Q: What does transition-state theory on rev-vdW-DF2//r2SCAN+rVV10 give for the reaction Hf(OtBu)4 → C16H35HfO4* + H* (by C-H scission; Hf(OtBu)4 = tetrakis(tert-butoxo)hafnium) at a full inhibitor layer of (dimethylamino)trimethylsilane (bound by SiMe3(NMe2) → SiC5H14N* + ½ H2; 1.9 per nm²) on clean (0001) surface of ruthenium (1.57 nm² periodic slab, gas held at 10 Pa) (remark: not checked against measurements; an unconfirmed saddle; the inhibitors move aside, over an unknown barrier; with estimated vibrations)?
A: The k$_B$ T² d ln k/dT for the reaction from the adsorbed state at 250 °C is 0.61 eV, the log k (base 10, k in s⁻¹) for the surface reaction from the adsorbed state at 250 °C is 5.5, the log10 of the reverse rate constant in s⁻¹ at 250 °C is 4.9 and the base-10 logarithm of the reactive sticking coefficient, 250 °C is -15.2.

Task: estimate the transition-state theory on rev-vdW-DF2//r2SCAN+rVV10 result for the reaction O-H* + MoOF4 → O-MoOF3* + HF on SiOCH, modeled as methylated amorphous SiO$_2$ with 2.8 Si-CH$_3$ and 1.4 OH per nm² (1.45 nm² periodic slab, gas held at 10 Pa) (remark: this method missed its lab check on sticking probabilities; one patch of a glass that a learned potential made; the slab may have a lower form).
Answer: k$_B$ T² d ln k/dT for the reaction from the adsorbed state at 250 °C 0.68 eV, log k (base 10, k in s⁻¹) for the surface reaction from the adsorbed state at 250 °C 5.9, log10 of the reverse rate constant in s⁻¹ at 250 °C 8.4 and base-10 logarithm of the reactive sticking coefficient, 250 °C -5.4